HSE06+D3 predicts that ScSb3Se3Te3 in Cm has a calculated width of the largest electronic gap close to EF of 0.632 eV and a calculated ε(lowest unoccupied) − ε(highest occupied) of 0.632 eV.
BEEF-vdW predicts that the (110) face of Fe-Co-Ni compound FeCo4Ni8 in C2/m (d_slab = 9.5 Å) has an average DOS within approximately ±0.2 eV of the Fermi level of 1.205 states/eV per atom, a spin polarization near the Fermi level of -76.33 % and a largest atomic spin magnetic moment of 2.779 μB.
HSE06 gives the (100) face of Ca-Pd-Cu compound Ca2Pd2Cu in Fdd2 (d_slab = 4.8 Å) an E_vac − EF of 3.16 eV.
rev-vdW-DF2 predicts that the (100) face of RuGeSi in P4/nmm (d_slab = 10.2 Å) has an E_vac − EF of 4.97 eV.
RS-DDH predicts that Ge substituting for Ga (GeGa) in potassium lithium gallium fluoride K2LiGaF6 in Fm-3m (on 1 of 4 sublattice sites) has a calculated width of the largest electronic gap close to EF of 5.596 eV, a calculated ε(lowest unoccupied) − ε(highest occupied) of 4.464 eV, a total magnetic moment per cell of 1 μB and a largest atomic spin magnetic moment of 0.332 μB.
PBEsol predicts that the neutral Cu vacancy (VCu) in hafnium titanium copper silicide Hf2TiCu4Si4 in C2/m (cell size N_atoms = 33) has an average DOS within approximately ±0.4 eV of the Fermi level of 0.433 states/eV per atom.
r2SCAN gives LaIrPtSi2 in P4/nmm an a of 4.220 Å, a c of 10.03 Å, a ρ of 10.83 g/cc, an average nearest-neighbor distance ⟨dNN⟩ of 2.604 Å and a closest atom–atom distance of 2.449 Å.
WC gives the Mg-Sc-Hf compound MgSc2Hf in P4/mmm a calculated bandgap of 0.00 eV.
PBEsol gives a neutral Ga interstitial in Y2PdGa7 in P4mm (30-atom cell, from the pure elements) an E_form of 2.06 eV.
r2SCAN gives Zn substituting for Ni (ZnNi) in Pt-Ni-Cu compound PtNiCu2 in I4/mmm (on 1 of 8 sublattice sites) an average DOS within approximately ±0.4 eV of the Fermi level of 1.082 states/eV per atom.
PBEsol gives the (110) face of W-Ir-Pt compound W2IrPt in P4/mmm (d_slab = 5.8 Å) an E_vac − EF of 4.82 eV.
r2SCAN gives Zn substituting for Pt (ZnPt) in tetragonal diplatinum silicide (3.12% Zn substitution) an a of 3.936 Å, a c of 5.990 Å, an average distance from the dopant site to its 10 nearest neighbors of 2.701 Å and a relative variation of the volume per atom of 0.131 %.
HISS predicts that the ruthenium iron phosphide RuFeP4 in P2/m has a calculated bandgap of 1.49 eV.
HSE06 predicts that Pb substituting for Bi (PbBi) in Ti-Mo-Bi compound Ti4MoBi in C2/m (on 1 of 6 sublattice sites) (remark: doubtful: it includes the strain energy of another functional's geometry) has a substitution energy E_sub of 0.27 eV.
rMS-RPBEl gives the neutral Pt vacancy (VPt) in Ba-Pt-In compound BaPtIn3 in P4/nmm (supercell size: 30 atoms, reference: pure elements) (remark: doubtful: it includes the strain energy of another functional's geometry) an E_form of 1.60 eV.
PBEsol predicts that the neutral Sn vacancy (VSn) (site 2 of 3) in ordered Sn0.5Ge0.5 in P-6m2 (36-atom supercell, Ge-rich conditions) (remark: doubtful: a label or description may not fit the structure that was computed) has an E_form of 1.91 eV.